{"compound": "monoclinic Au5 Ta1", "space_group": "C2/m", "system": "+1.5% biaxial strain in the (001) plane", "method": "DFT-r2SCAN", "longest center-to-vertex distance in the Ta coordination polyhedron [Å]": 3.023, "(001) out-of-plane strain [%]": -2.175}
{"compound": "orthorhombic Ir2 Rh1 Ta3 Zr6", "space_group": "Cmmm", "system": "+0.75% biaxial strain in the (100) plane", "method": "DFT-PBEsol", "longest center-to-vertex distance in the Ta coordination polyhedron [Å]": 3.435, "(100) out-of-plane strain [%]": -0.743}